First-principles data

MgSe<sub>0.104</sub>Te<sub>0.896</sub> (space group P6<sub>3</sub>mc, #186), substitutionally disordered alloy by r2SCAN+rVV10 → average Mg–Te nearest-neighbor distance 2.79 Å, average Mg–Se nearest-neighbor distance 2.61 Å
LiCa<sub>2</sub>C<sub>3</sub>H (space group P4/mbm, #127), calcium-site vacancy, in the growth regime where the defect forms most readily by r2SCAN with HSE06 band edges (remark: further charges may be stable) → formation energy (E<sub>F</sub> = E<sub>g</sub>/2) 1.03 eV
Cu(OH)F (space group P21/c) by r2SCAN+rVV10 → vertical distance between the top and bottom atoms of a layer 3.60 Å, stacking period per layer in the parent crystal 4.62 Å, shortest interlayer contact 1.57 Å
Cu2MoS4 (space group I-42m) by r2SCAN+rVV10 → vertical distance between the top and bottom atoms of a layer 2.58 Å, lattice strain on going from bulk to free-standing monolayer 0.0 %, stacking period per layer in the parent crystal 5.04 Å, shortest interlayer contact 3.65 Å
barium aluminum silicide BaAl<sub>2</sub>Si<sub>2</sub> (space group Pnma, #62), (101) face, terminated by Si over Al and Si by DFT (r2SCAN) → avg. surface energy γ<sub>s</sub> 0.86 J m-2, average of the principal surface stresses (mean of both faces, tension positive) 0.4 N/m
indium gallium sulfide InGaS<sub>3</sub> (space group Cmc2<sub>1</sub>, #36), gallium-site vacancy by hybrid DFT (HSE06) → (3+/+) charge transition level above the VBM 0.81 eV, (3+/+) charge transition level below the CBM 1.96 eV, (+/-) charge transition level above the VBM 1.71 eV, (+/-) charge transition level below the CBM 1.06 eV, (-/3-) charge transition level above the VBM 1.90 eV, (-/3-) charge transition level below the CBM 0.87 eV
double perovskite Ba<sub>2</sub>MgMoO<sub>6</sub>, Mg_Mo–Mo_Mg double antisite, charge: 0 by DFT (r2SCAN) → formation energy of a close antisite pair 3.42 eV
Al<sub>2</sub>CaF<sub>2</sub>O<sub>8</sub>Sr<sub>5</sub> (space group Fmm2, #42), calcium-site vacancy by r2SCAN with HSE06 band edges → (-/2-) charge transition level above the VBM 1.48 eV, (-/2-) charge transition level below the CBM 4.52 eV